Calculated properties

unmodified molybdenum (110), ordered monolayer of the carboxylic acid C7H5F9O2 (R-COOH → RCOO* + ½ H2, R = 1H,1H,2H,2H-perfluorohexyl), Γ = 3.58 molecules nm⁻², 1/cell by optB88-vdW on rev-vdW-DF2 geometries (remark: not checked against measurements; noisy by about 0.05 eV) -> work function of the bare surface 4.85 eV